Simulation summary

compound & symmetry & case & observed & theory & remark & result \\
\hline
Zn3BeTe4 & I-42m & +2% biaxial strain parallel to (001) & - & WC & - & strain energy 4.337 meV/atom; average of the two in-plane principal stresses (tension taken as positive) 1.409 GPa \\
K2LiAs & R3m & - & - & HSE06 & - & calculated minimum direct band gap 0.669 eV; harmonic mean of the directional hole effective masses 0.407 m_e \\
Zr3TiBi2Sb2 & P3m1 & - & - & PBEsol & - & elastic stiffness coefficient c33 137.1 GPa; elastic stiffness coefficient c44 92.57 GPa; Poisson's ratio (Hill) 0.297; aggregate compressional wave velocity VP 4.282 km/s; isotropic aggregate VS 2.300 km/s; θD from the mean sound velocity 264.6 K \\
Pb16Sr7Ba & Pm & - & - & PBEsol & - & formation energy per atom -0.43 eV per atom \\
beryllium oxide (BeO) & I4/m & - & BeO (bromellite, P63mc): size of the birefringence 0.015 (at 589 nm); BeO (hexagonal, P63mc): refractive index 1.719 (293 K); BeO (wurtzite, P63mc): electronic permittivity 2.95 & PBEsol & - & minimum optical phonon frequency ω_min at the Γ point (imaginary modes negative) 239.6 cm⁻¹; average high-frequency dielectric constant 2.833; long-wavelength index of refraction (isotropic average) 1.683; birefringence n∥ − n⊥ relative to the optic axis 0.013 \\
CdSiPSb & I2_12_12_1 & - & - & LDA & - & harmonic mean of the directional hole effective masses 0.168 m_e \\
Zn4CuAg & C2/m & - & - & r2SCAN & - & electron-phonon resistivity at 300 K 5.0 μΩ-cm \\
ZnSc3Ru2 & P4/mmm & - & - & PBEsol & - & minimum optical phonon frequency ω_min at the Γ point (imaginary modes negative) 93.65 cm⁻¹; phonon-limited in-plane resistivity ρab at room temperature 11.37 μΩ-cm; phonon-limited resistivity along the c axis at room temperature 12.85 μΩ-cm; electron-phonon interaction constant lambda 0.357; mean free path of electrons at room temperature 8.983 nm \\
Sn2O3 & C2/m & -2% biaxial strain in the (001) plane & - & MACE-MPA-0+D3(BJ) (machine-learned potential) & - & strain energy 4.334 meV/atom; average of the two in-plane principal stresses (tension taken as positive) -2.521 GPa \\
MgRh2Al & Fm-3m & - & - & AM05 & - & average DOS within approximately ±0.2 eV of the Fermi level 0.287 states/eV per atom; ⟨vF⟩ 8.135 10⁵ m/s \\
Sc6Bi2SbS3 & C2/m & +1.6% uniaxial strain along [010] & - & PBEsol & - & average DOS within approximately ±0.4 eV of the Fermi level 0.529 states/eV per atom; strain energy 1.644 meV/atom; σ (uniaxial, tension positive) 1.534 GPa \\
Ga3Ti4 & P6/mmm & - & - & r2SCAN+D3(BJ) & - & cell volume per atom 15.3 Å³/atom \\
Pb2Ba2As2O & I4/mmm & - & - & LDA & doubtful: it includes the strain energy of another functional's geometry & formation energy per atom -0.99 eV per atom \\
Al2Ga3InN6 & C222 & - & - & optB88-vdW & doubtful: it includes the strain energy of another functional's geometry & formation energy per atom -0.83 eV per atom \\
lanthanum oxybromide (LaOBr) & P4/nmm & pressurized to 1 GPa & - & r2SCAN & - & minimum optical phonon frequency ω_min at the Γ point (imaginary modes negative) 94.78 cm⁻¹ \\
ScInZnSe3 & Cmcm & -1% biaxial strain in the (010) plane & - & HSE06 & - & cell volume per atom 24.9 Å³/atom \\
GaTlF6 & R-3 & - & - & r2SCAN+D3(BJ)-ATM & - & calculated band gap 3.62 eV \\
Pt7PdGe2 & Cm & - & - & SevenNet-0 (machine-learned potential) & - & formation energy per atom -0.23 eV per atom \\
In5GaCa & P4/mmm & - & - & r2SCAN & - & formation energy per atom -0.20 eV per atom \\
TiPd2Zn & I4/mmm & - & - & PBEsol & - & elastic stiffness coefficient c13 145.8 GPa; elastic stiffness coefficient c33 258.2 GPa; elastic stiffness coefficient c44 85.33 GPa; ħω_p (directional average) 1.818 eV; ħω_p,ab 1.861 eV; ωp ∥ c 1.729 eV \\
Ga2AgNaS2Te2 & C2 & - & - & r2SCAN & without LO-TO splitting & maximum zone-center phonon frequency (no LO-TO splitting) 338 cm⁻¹ \\
Ti3HfCu2 & P4/mmm & - & - & PBEsol+SOC & - & average DOS within approximately ±0.2 eV of the Fermi level 1.089 states/eV per atom; highest spin magnetic moment among all atomic sites 0.654 μB; largest orbital moment magnitude on any atom 0.004 μB \\
Hg2ZnCdSTe3 & Amm2 & -2.4% biaxial strain parallel to (001) & - & PET-OMat-S (machine-learned potential) & - & cell volume per atom 31.6 Å³/atom \\
Fe3Cd2Si & R-3m & +2.4% biaxial strain parallel to (0001) & - & SevenNet-0 (machine-learned potential) & - & cell volume per atom 14.9 Å³/atom \\